First-principles data

Ca9 O9 W2 in P4/nmm; r2SCAN meta-GGA; formation enthalpy: -2.8 eV per atom